Computed values

| Compound | Symmetry | Case | Theory | Formation energy of the defect with the Fermi level at mid-gap, under growth conditions that favour it [eV] |
|---|---|---|---|---|
| BiCl3 | Fddd | Pb on Bi's site | the study of a defect (r2SCAN+rVV10, against HSE06's band edges, with one trapped carrier's self-interaction removed) | 0.55 |
| Pd3P2S8 | P-3m1 | interstitial H | the study of a defect (r2SCAN+rVV10, against HSE06's band edges) | 1.20 |
| AlScSrBaPo5 | Cmc21, orthorhombic | interstitial hydrogen | the study of a defect (r2SCAN, against HSE06's band edges) | 1.79 |
| SrSbS3 | Cc, monoclinic | interstitial hydrogen | the study of a defect (r2SCAN+rVV10, against HSE06's band edges) | 1.17 |